| compound | case | functional | result |
|---|---|---|---|
| gas-phase TS for protolytic formation of Al(CH3O)3 from Al(C2H5)(CH3O)2 and CH3OH with release of C2H6 | via the spin-singlet route | ωB97X-D3(BJ) | Al-C distance (breaking bond) 2.11 Å; Al-C Mayer bond order (breaking bond) 0.67; H-O distance (breaking bond) 1.19 Å; H-O Mayer bond order (breaking bond) 0.47; Al-O distance (forming bond) 1.85 Å; Al-O Mayer bond order (forming bond) 0.66 |
| intermediate in the gas-phase ligand metathesis Co(CH2CHCH2)(CO)3 + Al(CH3)3 → Co(CH3)(CO)3 + Al(CH2CHCH2)(CH3)2 | on the singlet surface, new bonds made with the old ones still present | ωB97X-D3(BJ) | Al-C distance (bond that the reaction forms) 2.39 Å; Al-C Mayer bond order (bond that the reaction forms) 0.58 |